{"formula": "MgMnSi", "sg": "P4/nmm", "xc": "r2SCAN+rVV10", "largest local moment [μB]": 3.27, "magnetisation μ_0M [T]": 0.00, "absolute DOS spin polarization at E_F [%]": 0.0, "energy by which FM order is favored over the best competing order [meV per magnetic atom]": -62}